formula  system  functional  remark  result
amorphous InGaZnO₄ generated with a cooling rate of 3 K/ps  O atom (bonded to 2 Ga and 1 Zn; 2.94 Å from the defect) at interstitial H (charge +1; as a hydroxyl; nearest metals Ga at 2.3 Å, Zn at 2.4 Å, Zn at 2.5 Å, Ga at 2.6 Å and Zn at 3.2 Å)  r²SCAN  such values missed their lab check; a learned potential made the glass  ¹⁷O quadrupolar coupling constant C_Q 4.67 MHz; electric-field-gradient (EFG) asymmetry η 0.52
amorphous-phase In₂O₃  O atom (bonded to 3 In; 3.16 Å from the defect) at an O vacancy holding two H (charge 0; as two H on metals; the missing O was bonded to 4 In; nearest metals In at 2.0 Å, In at 2.2 Å, In at 2.3 Å, In at 2.6 Å and In at 3.7 Å)  HSE06 on r2SCAN geometries  such values missed their lab check; a learned potential made the glass  ¹⁷O quadrupolar coupling constant C_Q 5.28 MHz
a-In–Ga–Zn–O with cation ratio In:Ga:Zn = 3:1:1  O atom (bonded to 3 In at 2.10 to 2.14 Å) (the lower in coupling of 2 such), quenched, defect-free, sample ID 3  r2SCAN with semicore states  such values missed their lab check; a learned potential made the glass  ¹⁷O quadrupolar coupling constant C_Q 4.16 MHz
amorphous Ga2O3  O atom (neighbours Ga at 1.95 Å (which has 4 O), Ga at 1.95 Å (3 O), Ga at 1.96 Å (5 O); 2.04 Å from the defect) at an O vacancy holding one H (charge -1; as H on metal; the missing O was bonded to 3 Ga; nearest metals Ga at 1.7 Å, Ga at 1.8 Å, Ga at 2.5 Å, Ga at 3.0 Å and Ga at 3.7 Å)  r²SCAN  such values missed their lab check; a learned potential made the glass; metals trap two of the electrons, and in HSE06 such forms are almost never as stable as charge +1  ¹⁷O quadrupolar coupling constant C_Q 6.30 MHz; electric-field-gradient (EFG) asymmetry η 0.37
a-In–Ga–Zn–O with cation ratio In:Ga:Zn = 1:3:6  O atom (bonded to 2 In and 1 Zn at 1.97 to 2.15 Å), quenched, defect-free, sample ID 4  LAK on r2SCAN geometries  such values missed their lab check; a learned potential made the glass  ¹⁷O quadrupolar coupling constant C_Q -2.70 MHz
amorphous In-Ga-Zn oxide (In:Ga:Zn = 4:2:3)  O atom (bonded to 2 In and 1 Zn at 1.95 to 2.06 Å), defect-free, quenched sample 3  LAK on r2SCAN geometries  such values missed their lab check; a learned potential made the glass  ¹⁷O quadrupolar coupling constant C_Q 4.80 MHz